Calculated properties

crystal; space group; system; method; remark; result
MoP(PF3)4 adsorbed on Mo/N-terminated β-Mo2N(001); -; -; RPBE//rev-vdW-DF2; "the same calculation in rev-vdW-DF2 missed its lab check; a pose with a barely broken bond is lower; some starts fell apart, so it may be short-lived"; E_f (vs. Mo(s), HF(g), PH3(g), H2(g)) -6.80 eV
GaAs(110)-supported Mn_2 cluster (bare support); -; lowest flat-lying form; r2SCAN+rVV10; -; "minimum Mn-Mn interatomic distance in the cluster 2.73 Å; minimum distance to surface Ga atoms 2.50 Å; net Bader charge of the cluster 1.16 e; sum of the Hirshfeld spin moments of the cluster atoms 0.3 μB; cluster adhesion energy referenced to the unrelaxed gas-phase cluster in its supported shape (positive means bound) 4.11 eV"
SiCO glass without hydrogen (carbon content 9 at.%, represented by Si42C10O64); -; reaction Si-C + H2S → Si-SH + H-C of one molecule with one Si-C bond, at one 1.94 Å bond picked for a low transition state, with the attacked Si bonded to 3 O and 1 C, and the leaving C to 4 Si at angles of 106°, 110° and 114° to the bond; PBE0-D3(BJ) on r2SCAN+rVV10 geometries; the glass is a bond-switching model; "theoretical Eg (Γ point, unreacted cell without the molecule) 7.16 eV; theoretical reactant-state energy gap of the cell at the Gamma point (molecule alongside) 5.88 eV; theoretical Eg (Γ point, TS) 5.46 eV; theoretical Eg(Γ) of the product cell 6.66 eV"
monoclinic ZrO2; P21/c; Rh on Zr's site, charge -3, atom: Rh with 4 O at 1.99 to 2.09 Å and 1 Zr at 2.72 Å, part of the defect; HSE06 ΔSCF on r2SCAN geometries; such values missed their lab check, which had only other elements; Rh 3d core-level binding energy shift relative to substitutional Rh on the Zr site in charge state -1 -3.58 eV
α-cristobalite SiO2(101) with 4.9 single silanols per nm²; -; "O atom (in C9H24N3O3Zr; bonded to H and O) of the adsorbed product of the step O-Zr(NEtMe)3* + O3 → O-Zr(NEtMe)2(NMeCHMe-OOOH)* (earlier: Zr(NEtMe)4 binds at O-H and loses NEtMe as HNEtMe), coverage 0.61 per nm²"; HSE06 ΔSCF on r2SCAN+rVV10 geometries; "not checked against measurements; the product may have lower forms; less sure, as electrons probably drifted into a level that the hole pulls down"; O 1s binding energy shift relative to O bonded to O in gas-phase O3 -2.13 eV
β-Si3N4(0001) with 6.0 NH2 and 6.0 NH per nm²; -; "W atom (in C8H20N3W; bonded to 3 N, and to N of the surface) of the adsorbed product of the step N-W(NtBu)2(NMe2)* + NH3 → N-W(NtBu)2(NH2)* + HNMe2 (earlier: W(NtBu)2(NMe2)2 binds at N-H and loses NMe2 as HNMe2), coverage 0.67 per nm²"; PBEsol ΔSCF on r2SCAN+rVV10 geometries; "not checked against measurements; the product may have lower forms; less sure for a transition metal in a compound"; core-level W 4f7/2 binding-energy shift (relative to W bonded to 4 N in gaseous W(NtBu)2(NMe2)2) -0.70 eV
a Ge vacancy near the interface of SiO2 on Si0.5Ge0.5(001) strained to Si; -; 3.3 Å into the Si0.5Ge0.5 from interface 2, at a site bonded to 2 Ge + 2 Si, Fermi level at the VBM of Si0.5Ge0.5, against Ge; HISS; "one site in one model; a nearby site is lower; a lower state of another sort isn't counted; not converged with the cell's size; not checked against measurements"; formation energy (q = -1) 4.48 eV
InP; F-43m; ordered alloy with Mg substituting for 1 of 8 In atoms, neutral In7MgP8 cell of symmetry F-43m, in shear on (111) along [11-2], other stresses relaxed; HSE06 on r2SCAN geometries; "not checked against measurements; earlier instabilities weren't tested"; theoretical shear strength estimated at the r2SCAN peak-stress strain 4.20 GPa
amorphous Ga2O3 network; -; one Kr atom, at one cell's bottleneck, in a ring of 6 Ga and 6 O atoms, centred 1.23 Å from the nearest atom of the undisturbed glass, closest contact Kr to O 2.53 Å, at the transition state; r2SCAN+rVV10; "a learned potential made the glass; bonds of the glass change; a lower path may be missing"; "QTAIM charge of Kr 0.02 e; greatest distance moved by any atom of the glass 1.54 Å; host strain energy 4.28 eV; strain energy remaining after removal of the gas 0.04 eV"
protonolysis reaction SiH(CH3)3(g) + HBr(g) → SiBr(CH3)3(g) + H2(g); -; -; transition-state theory with Eckart tunneling on CCSD(T)//ωB97X-D3(BJ); "the same calculation in ωB97M-V missed its lab check on rates; its basis overbinds saddles with such heavy atoms, so the barrier is probably too low"; "log10 of the high-pressure-limit rate constant (cm³ molecule⁻¹ s⁻¹) at 100 °C -31.2; log10 of the high-pressure-limit rate constant (cm³ molecule⁻¹ s⁻¹) at 200 °C -27.3; log10 of the high-pressure-limit rate constant (cm³ molecule⁻¹ s⁻¹) at 300 °C -24.7; log10 of the high-pressure-limit rate constant (cm³ molecule⁻¹ s⁻¹) at 400 °C -22.9"
clean Y2O3(111) (bixbyite, space group Ia-3); -; O atom (bonded to Mo) of intact adsorbed MoO2Cl2, coverage 0.52 per nm²; r2SCAN ΔSCF on r2SCAN+rVV10 geometries; "not checked against measurements; partly dissociated, with a bond stretched by over 18%; at best metastable, as a reacted form is lower; less sure, as electrons probably drifted into a level that the hole pulls down"; "chemical shift ΔEb of the oxygen 1s binding energy relative to oxygen bonded to molybdenum in MoO2Cl2 vapour -2.28 eV; electronic relaxation part of the oxygen 1s XPS shift, referenced to O attached to Mo in MoO2Cl2 vapour -1.45 eV"
Pca2₁ Hf0.25Zr0.75O2 with 6.25% Gd on cation sites, compensated by vacancies on 1.56% of O sites; -; stress-free, one quasi-random Zr23Hf7Gd2O63 cell, uniform polarization reversal with the polar and spacer layers swapping roles; LDA; "the same calculation in r2SCAN+rVV10 missed its lab check; real films switch at far lower fields"; "theoretical intrinsic coercivity from the steepest slope of the polarization-reversal path, forward 7.9 MV/cm; intrinsic coercive field from max. dE/dP along the path, backward switching 5.8 MV/cm"